First-principles data

formula; symmetry; functional; bulk modulus B [GPa]
As2 Co1 U1; #129; r²SCAN; 104